Calculated properties

rev-vdW-DF2 gives the CH3C(CH2)CH3/Mo(111) adsorption system (remark: this method missed its lab check) an adsorption energy, with more negative values meaning stronger binding of -1.38 eV and a formation energy relative to CH4(g) and H2(g) of 1.91 eV. RPBE-D3//r2SCAN+rVV10 predicts that PH3/α-quartz SiO2(0001) (bare, Si–O–Si-terminated) (molecular adsorption, coverage 0.70 nm⁻²) (remark: not checked against measurements) has an Ead (negative values indicate attraction to the surface) of -0.19 eV.